| Formula | Functional | U_cRPA (frontier d bands) [eV] | cRPA U/W ratio of the frontier d bands | Energy needed to transfer an electron from one ion to another, normalized by its orbitals' broadening from hopping |
|---|---|---|---|---|
| orthorhombic CuGeO₃ | constrained RPA (on PBEsol's bands without spin) | 3.4 | 2.96 | 2.70 |